YCu3Al2 (space group Cmcm), neutral Cu antisite on the Al site, 24-atom supercell / DFT (r2SCAN) / D(E) averaged from about 0.4 eV below to about 0.4 eV above EF: 0.424 states/eV per atom
Cu3Au-type VIr3, Pt atom occupying a vanadium lattice site, 1 out of 8 / r²SCAN+rVV10 / D(E) averaged from about 0.4 eV below to about 0.4 eV above EF: 0.665 states/eV per atom
SrCu (space group Pnma), neutral B in an interstitial position, 32-atom supercell, Cu-rich conditions / PET-MAD-S 1.6 (machine-learned potential) / formation energy: 0.93 eV
InGa3N2As2 (space group Pm), neutral As antisite on the N site (next to 3 Ga and 1 In), vs. pure elements, 32 atoms/cell / BEEF-vdW (remark: doubtful: it includes the strain energy of another functional's geometry) / formation energy: -0.34 eV
CsRbHOCl(010) (space group Cm), t_film = 8.6 Å / HSEsol / ionization potential: 4.86 eV
In8N5P3 (space group Pm), neutral Cu in an interstitial position, 32-atom supercell / DFT (PBEsol) / D(E) averaged from about 0.4 eV below to about 0.4 eV above EF: 0.115 states/eV per atom
LaFe2AlO6(100) (space group Imm2), t_film = 5.6 Å / HSE03 / ionization potential: 5.57 eV
Ir2Cu3 (space group R-3m), (10-11) surface, 9.2 Å film / r²SCAN+SOC / D(E) averaged from about 0.2 eV below to about 0.2 eV above EF: 0.764 states/eV per atom
VAu6Cu (space group Pmmm), neutral vanadium antisite on the Cu site, 32-atom supercell / DFT (r2SCAN) / average outward breathing displacement of the defect's nearest neighbours: 0.017 Å / maximum displacement of a host atom from its unrelaxed position: 0.041 Å
tau4-FeAl3Si2 (space group Pbcn), Zn atom occupying an Al lattice site (10-fold site), 1 out of 12 / vdW-DF-C09 / D(E) averaged from about 0.4 eV below to about 0.4 eV above EF: 0.273 states/eV per atom
RhCoZnGa (space group F-43m), Hg atom occupying a Ga lattice site, 1 out of 8 / r²SCAN+SOC / D(E) averaged from about 0.4 eV below to about 0.4 eV above EF: 0.562 states/eV per atom
BaHfAsPO8 (space group Cm) / DFT (PBEsol) (remark: doubtful) / hole effective mass (harmonic mean over directions): 3.877 m_0
Ca2Ni2GaC (space group Immm) / DFT (PBEsol) / lowest q = 0 optical phonon frequency ν_opt (minus sign if imaginary): 126.3 cm⁻¹
Ti4Ag3AuZn8 (space group I4/mmm) / DFT (PBEsol) / formation energy per atom: -0.10 eV atom⁻¹
Ba2YS3(010) (space group C2/m), t_film = 12.6 Å / hybrid DFT (HSE06) / calculated bandgap energy: 0.00 eV
K3PtH5 (space group P4/mbm), In atom occupying a Pt lattice site, 1 out of 4 / DFT (r2SCAN) / total spin moment ms of the cell: 0.999 μB / largest local spin magnetic moment μ_spin: 0.018 μB
MgY2Rh3(10-10) (space group P-3m1), t_film = 8.1 Å / r²SCAN+SOC (remark: doubtful: it includes the strain energy of another functional's geometry) / specific surface energy: 1.62 J m⁻²
Rb2MgFeH6(11-20) (space group P-3m1), t_film = 11.9 Å / MACE-MPA-0+D3(BJ) (machine-learned potential) / specific surface energy: 0.48 J m⁻²
Sn2SSe3 (space group Pmn21), neutral Sn vacancy (next to 2 S and 4 Se), 24-atom cell, from the pure elements / PET-MAD-S 1.6+D3(BJ) (machine-learned potential) / formation energy: 2.95 eV
orthorhombic SrSnO3 (space group Pnma), Y substituting for Sr, 1 in 8 / DFT (r2SCAN) / lattice parameter a: 5.778 Å / cell length b: 8.099 Å / c lattice constant: 5.710 Å / mean dopant-site bond length (CN = 8): 2.502 Å / relative change in volume per atom: 0.799 %
Mg2HgZnTe4 (space group P-4m2), Ga atom occupying a Zn lattice site, 1 out of 4 / BLYP (remark: doubtful) / total spin moment ms of the cell: 0.486 μB / largest local spin magnetic moment μ_spin: 0.118 μB
Na2AlF5 (space group C2/m) / hybrid DFT (HSE06) / lattice parameter a: 6.480 Å / cell length b: 10.19 Å / c lattice constant: 3.619 Å / volumetric mass density: 2.813 g/cm³ / average nearest-neighbor distance: 1.942 Å / mean Al–neighbor distance (6 nearest neighbors): 1.806 Å
Mg5Rh4Pd(110) (space group P4/mmm), t_film = 8.8 Å / DFT (PBEsol) / calculated bandgap energy: 0.00 eV
Sr2CuO2Cl2 (space group I4/mmm), I atom occupying a Cl lattice site, 1 out of 10 / HSEsol / D(E) averaged from about 0.4 eV below to about 0.4 eV above EF: 0.093 states/eV per atom
211 MAX phase Nb2AlC, Mg atom occupying an Al lattice site, doped with 25% magnesium / BEEF-vdW / D(E) averaged from about 0.4 eV below to about 0.4 eV above EF: 0.445 states/eV per atom
In2GaAl3N6 (space group Pm), neutral vacant N site (site 2 of 6), vs. pure elements, 24 atoms/cell / DFT (PBEsol) / formation energy: 3.04 eV
VPdNi4 (space group F-43m) / HISS / D(E) averaged from about 0.4 eV below to about 0.4 eV above EF: 0.517 states/eV per atom
ScGeO, (100) film, about 7 Å thick (on the ordered crystal's own axes) / DFT (PBEsol) / lattice parameter a: 3.694 Å / cell length b: 6.750 Å / average nearest-neighbor distance: 2.187 Å / z_max − z_min of the atomic positions: 5.637 Å
Mg4CdTe5(11-20) (space group R3m), t_film = 4.6 Å / DFT (PBEsol) / ionization potential: 5.83 eV
FrSnTe3 (space group P-1), Bi atom occupying a Sn lattice site, 1 out of 6 / DFT (PBEsol) / substitution energy E_sub: 0.64 eV
MnGeO3 (space group Cmcm) / DFT (r2SCAN) (remark: not the ground state) / lattice parameter a: 2.855 Å / cell length b: 9.649 Å / c lattice constant: 7.023 Å
Sn2BiSbTe5(010) (space group Cm), t_film = 12.4 Å / DFT (PBEsol) / calculated bandgap energy: 0.34 eV